Task: estimate the DFT-LDA result for an ultrathin sheet of ordered W0.5Mo0.5Te2 in Pm, #6 (1-layer-thick film).
Answer: N(E) within ~0.2 eV of E_F 0.193 states/eV per atom

Q: What does r2SCAN meta-GGA give for a (0001) film of TaGe2 (about 9 Å thick, with Si for the outermost Ge)?
A: The N(E) within ~0.2 eV of E_F is 0.519 states/eV per atom.

Q: What does DFT (PBEsol) give for the (11-20) surface plane of HfTa2O6 (hafnium tantalum oxide) in P-3m1, #164 (d_slab = 7.2 Å)?
A: The mean distance to the closest neighbouring atom is 1.981 Å, the separation of the film's two opposite outermost atomic planes is 6.102 Å and the minimum nearest-neighbour distance is 1.839 Å.

Task: estimate the DFT (PBEsol) result for ordered HfSi0.5Sn0.5 in P2_1/m, #11.
Answer: cell volume per atom 19.3 Å³ per atom

Task: estimate the DFT (PBE) result for the (001) surface plane of InCl (indium chloride) in Cmcm, #63 (d_slab = 11.2 Å) (remark: doubtful: it includes the strain energy of another functional's geometry).
Answer: specific surface energy 0.11 J/m2

Q: What does HSE06+D3(BJ)-ATM give for ordered In0.75Ga0.25S in Pm, #6?
A: The theoretical E_g is 1.65 eV.

Q: What does DFT (PBE) give for the (110) surface plane of AlAs (aluminum arsenide) (d_slab = 6.0 Å)?
A: The electron affinity χ is 4.96 eV.
When AlAs (zincblende, F-43m) is measured, the electron affinity is 3.5 eV (298 K).

Task: estimate the r2SCAN meta-GGA result for S substituting for N in In2NAs in P3m1 (1 in 9) (remark: doubtful: it includes the strain energy of another functional's geometry).
Answer: substitutional energy -2.33 eV